{"compound": "surface-hydroxylated m-HfO₂(1̄11) (2.3 OH_t and 2.3 OH_br per nm²)", "system": "surface Hf atom (bonded to 6 O, and to S of the adsorbate; 1.8 Å below the adsorbate-free surface's top heavy atom) beside intact adsorbed PhSH, at a coverage of 0.76/nm²", "method": "r2SCAN ΔSCF on r2SCAN+rVV10 geometries", "remark": "its lab check passed, but had no case like this; its calibration, in a metal, may not carry over; less sure for a transition metal in a compound", "Hf 4f7/2 core-level binding energy (CLBE, from the surface's pre-adsorption vacuum level, aligned to one measured peak) [eV]": 21.37}